Compound, Symmetry, System, Theory, Remark, ⁶⁹Ga nuclear quadrupole coupling eQV_zz/h [MHz], Atomic spin population (Voronoi partitioning) [electrons]
wurtzite GaN, P63mc, "Be on Ga's site next to Mn on Ga's site, charge -1, spin 2, about Cs symmetry, nucleus: Ga with 4 N at 1.93 to 1.95 Å, 3.19 Å from the atom with the most spin, mean of 2 alike", DD-PBE0 on HSE06 geometries, -, -5.82, 0.010
monoclinic Ga2O3, -, "beryllium-lithium pair (Be_Ga–Li_Ga), charge -2, spin 1/2, on the Ga site with 4 O at a mean 1.84 Å and the Ga site with 6 O at a mean 2.00 Å, about C1 symmetry, nucleus: Ga with 4 O at 1.82 to 1.86 Å, 3.57 Å from the atom with the most spin", DD-PBE0 on HSE06 geometries, -, -20.5, -0.001
InGaZnO4, P2/m, "Ga on Zn's site next to Li on Zn's site, Ga and Zn ordered in rows, charge +1, spin 1/2, about C1 symmetry, nucleus: Ga with 4 O at 1.83 to 1.88 Å, 2.65 Å from the atom with the most spin", r2SCAN on HSE06 geometries, -, -8.47, -0.005
baddeleyite (ZrO2), -, "gallium-hafnium pair (Ga_Zr–Hf_Zr), charge 0, spin 1/2, about C1 symmetry, nucleus: Ga with 6 O at 1.91 to 2.17 Å, part of the defect, 2.17 Å from the atom with the most spin", PBEsol on HSE06 geometries, "a lower, rearranged state exists", 20.2, -0.006